Computed values

At the HSE06 ΔSCF on r²SCAN+rVV10 geometries level, a surface Zn atom (bonded to 3 O, and to I of the adsorbate; level with the adsorbate-free surface's top heavy atom) beside reacted SiH2I2 (split into H2ISi (on O and Zn) and I (on Zn)) on bare w-ZnO(10-10) (coverage 0.75 per nm²) (remark: its lab check passed, but had no case like this; other products may be lower) shows a binding energy offset of the zinc 2p3/2 photoemission peak from the substrate's own peak of 0.33 eV.